Computed values

hybrid DFT (HSE06) run on cubic boron arsenide, titanium-on-boron substitution (TiB), most favourable atomic arrangement for each defect charge (remark: not checked against measurements) finished: algebraically smallest eigenvalue of Pij, the elastic dipole tensor, in the 0 charge state (positive if the crystal expands) = 17.7 eV, second-largest principal component of the elastic dipole tensor for charge state 0 (positive if the defect expands the lattice) = 17.7 eV, highest principal component of the elastic dipole tensor, P_max (charge state 0, positive for expansion of the host) = 21.5 eV
hybrid DFT (HSE06) run on interstitial-type O defect near the boundary of non-crystalline Al2O3 on non-crystalline In3GaZn2O8, 6.2 Å into amorphous In3GaZn2O8 from interface 2, bonded to 1 In + 2 O at charge +2 and to 2 In + 1 Zn at charge -2 (remark: one site in one model; the glass itself may hold the carrier; the defect moves or rebonds away from this site; not converged with the cell's size; its depth differs with its charge; this method missed its lab check; includes rebonding) finished: offset ΔQ of the potential energy minima in the configuration coordinate diagram, 0/-2 = 14.5 amu^½ Å
rev-vdW-DF2 run on dissociation of adsorbed CH3C(CH3)NCCH3 into adsorbed CH3C(CH3)N and CH3C on the Al-terminated Ni2Al3(10-11) surface (remark: this method missed its lab check) finished: energy barrier for the surface reaction from the adsorbed initial state = 1.07 eV
ωB97M-V/SMD//B3LYP-D4 run on the third transition state in the aqueous cleavage of the Si-N bond of SiF3-NHCH3 (a cluster model of SiCN) by F⁻, 3 further explicit waters, etchant at 1 mol/L, associative path; at this point: 3 H transfers finished: Si-N Wiberg bond order (bond to the leaving group) = 0.56, intrinsic atomic orbital (IAO) charge on the Si center = 1.95 e, IAO charge on the leaving N = -0.76 e